First-principles data

| Compound | Symmetry | System | Method | Result |
|---|---|---|---|---|
| antiperovskite Mn3SnN | Pm-3m | - | r²SCAN | density 7.21 g/cm^3; signed distance to the hull of all other phases (positive above) -8 meV atom⁻¹; cohesive energy 3.87 eV per atom; density of states at the Fermi level 0.32 per eV per atom |
| NbNi6As | Pm-3m | - | r²SCAN | ΔHf -0.1 eV per atom |
| Ag7 Bi1 Mg8 | P4/mmm | - | r²SCAN | K0 65 GPa |
| C2 Nb1 W1 | P6₃/mmc | (101̄0) surface | r²SCAN | surface formation energy 2.2 J/m2 |